First-principles data

r2SCAN+rVV10 gives Be3Bi2P4 (#1) a net moment of 0.00 μB/atom. r2SCAN+U predicts that NiFe2O4 (I212121) has a bulk modulus of 189 GPa. As measured, NiFe2O4 (Fd-3m) has a bulk modulus of 187.7 GPa (polycrystal, 298 K, adiabatic). DFT (r2SCAN) gives Mo3Al2C (211) (#213) a work function of 4.08 eV. DFT (r2SCAN) predicts that Cu2FeGaS4 (#17) has a net moment of 0.00 μB/atom. DFT (r2SCAN) gives Sr2RhO5 (#19) a gain of a spin spiral over the lowest collinear order of 2.0 meV per magnetic atom and an angle from collinear of the spiral's nearest spins that turn of 62 °. r2SCAN+rVV10 gives MgMnCo3Ge (10-13) (#186) a surface energy of 2.01 J/m2. r2SCAN+U gives NaCoTaO4 (#143) a net moment of 0.00 μB/atom. DFT (r2SCAN) predicts that Mg3As2 (P42/nmc) has a net moment of 0.00 μB/atom. DFT (r2SCAN) gives HfNb2O5 (#2) a calculated band gap of 0.92 eV. DFT (r2SCAN) predicts that SrSn2Sb2As2 (#166) has an energy of formation of -0.45 eV/atom. hybrid DFT (HSE06) gives BaReO3 (Pm-3m) a calculated band gap of 2.53 eV. DFT (r2SCAN) predicts that Sc3Fe2Si3 (#63) has a largest atomic moment of 1.81 μB, a magnetisation of 0.00 T, a size of the spin polarisation at Fermi level of 0.00 % and a lead of parallel spins over the best other order of -85 meV per magnetic atom.